Calculated properties

Task: estimate the vdW-DF3-opt2 result for hR24-tungsten triboride.
Answer: formation energy from the elements -0.29 eV atom⁻¹

Q: What does WC give for Mn2CoSn (F-43m) (+1% biaxial strain in the (111) plane) (remark: doubtful: the run may have ended in a false, metastable or unconverged electronic or spin state)?
A: The spin polarisation near the Fermi level is -58.47 % and the largest on-site spin moment is 3.247 μ_B.

Q: What does HSE06 give for cubic boron nitride (+3.6% uniaxial strain along [111])?
A: The computed electronic band gap is 5.70 eV.
In experiments on unstrained BN (zincblende, F-43m), the band gap is 6.4 eV (300 K).

Q: What does r2SCAN-L give for Rh3Ag2Sb (P-3m1) (remark: doubtful: it includes the strain energy of another functional's geometry)?
A: The formation energy from the elements is -0.03 eV atom⁻¹.

Task: estimate the PBEsol result for Ru2Pt3 (R-3m) (+2.4% biaxial strain in the (0001) plane, other dimensions held) (remark: without LO-TO splitting).
Answer: highest-frequency Γ mode without LO–TO splitting 252 1/cm

Q: What does PBEsol give for ordered Ca2NCl0.5I0.5 (R-3m) (-2.4% biaxial strain in the (11-20) plane)?
A: The computed minimum vertical band gap is 2.185 eV.

Task: estimate the MS0 result for LiCuAl2Te4 (I-4).
Answer: average volume per atom 28.3 A^3/atom

Q: What does CHGNet 0.3.0 (machine-learned potential) give for ordered CdS0.5Se0.5 (I41/amd) (-0.75% biaxial strain in the (001) plane)?
A: The min. optical phonon freq. at Γ (imag. as negative) is -84.74 1/cm.

Task: estimate the r2SCAN result for ScNbCr4 (F-43m).
Answer: theoretical density 6.782 g cm⁻³, average nearest-neighbour interatomic distance 2.605 angstrom, a-axis length 6.971 angstrom and ⟨dNN⟩ (Sc site, 16-fold coordination) 2.922 angstrom

Q: What does HSE06 give for Ag2CuSbTe4 (I-42m)?
A: The c33 is 56.77 GPa, the c44 is 21.31 GPa, the Poisson's ratio (Voigt–Reuss–Hill average) is 0.335, the longitudinal acoustic velocity (polycrystalline average) is 3.216 km/s, the S-wave velocity of the polycrystalline material is 1.602 km/s and the Debye characteristic temperature from elastic data is 169.3 K.

Q: What does PBEsol give for ScZrBi (P4/nmm)?
A: The a-axis length is 4.225 angstrom, the c-axis lattice parameter is 7.935 angstrom, the theoretical density is 8.094 g cm⁻³ and the average nearest-neighbour interatomic distance is 2.980 angstrom.

Task: estimate the PET-OMat-S (machine-learned potential) result for Ba4CaTe5 (I4/mmm) (remark: without LO-TO splitting).
Answer: highest-frequency Γ mode without LO–TO splitting 158 1/cm

Q: What does PET-MAD-S 1.6+D3(BJ) (machine-learned potential) give for LuHAt2 (P63/mmc) (remark: without LO-TO splitting)?
A: The highest-frequency Γ mode without LO–TO splitting is 892 1/cm.

Task: estimate the PBEsol+DMFT result for ThCr2Si2-type SrCo2Si2.
Answer: highest long-lived on-site d-electron moment in the paramagnetic (PM) phase 0.088 μ_B, maximum equal-time d-shell moment 1.353 μ_B and quasiparticle mass enhancement 1/Z 1.203

Q: What does PBEsol give for KRb2CuO2 (I4/mmm) (remark: without LO-TO splitting)?
A: The highest-frequency Γ mode without LO–TO splitting is 617 1/cm.

Task: estimate the PBEsol result for tantalum(V) oxide (Pmmn) (-3% biaxial strain in the (001) plane, other dimensions held).
Answer: ΔE vs. the undeformed cell 44.58 meV/atom and mean in-plane stress σ∥ (positive = tensile) -17.84 GPa